* MoInO$_3$ (space group P2$_1$/m): r2SCAN+U+rVV10 modulus of rigidity (G) 34 GPa, E-modulus 90 GPa
* Mn$_5$Si (space group C2/m): r2SCAN modulus of rigidity (G) 81 GPa, E-modulus 196 GPa
* Cu$_2$Ti$_3$O (space group P4$_1$32): r2SCAN modulus of rigidity (G) 91 GPa, E-modulus 229 GPa
* ZnPtTb$_2$ (space group Fm$\bar{3}$m): r2SCAN modulus of rigidity (G) 36 GPa, E-modulus 96 GPa
* Cd$_2$HgS$_3$ (space group Cc): r2SCAN+rVV10 modulus of rigidity (G) 15 GPa, E-modulus 42 GPa
* Pb$_3$Co$_2$La$_9$ (space group P$\bar{3}$m1): r2SCAN modulus of rigidity (G) 21 GPa, E-modulus 53 GPa
* NaAl(CO$_3$)(OH)$_2$ (space group Imma): r2SCAN modulus of rigidity (G) 24 GPa, E-modulus 65 GPa
* RhCu$_8$B$_8$C$_{31}$N$_{32}$ (space group P1): r2SCAN modulus of rigidity (G) 8 GPa, E-modulus 22 GPa
* Ta$_5$Se$_2$ (space group I4/mmm): r2SCAN+rVV10 modulus of rigidity (G) 48 GPa, E-modulus 122 GPa
* In$_2$CuAsTe$_2$ (space group I$\bar{4}$m2): r2SCAN modulus of rigidity (G) 24 GPa, E-modulus 62 GPa
* GeSi$_7$O$_{16}$ (space group Immm): r2SCAN modulus of rigidity (G) 214 GPa, E-modulus 518 GPa
* GaPtZr$_6$ (space group Pm$\bar{3}$): r2SCAN modulus of rigidity (G) 45 GPa, E-modulus 120 GPa